First-principles data

* cubic SrTiO3 in Pm-3m, Mn on Ti's site: HSE06 hybrid DFT (remark: this charge state isn't settled) distance between Mn and its nearest neighbor O in the -3 charge state 2.08 Å, Mn dopant offset from the lattice site at q = -3 0.00 Å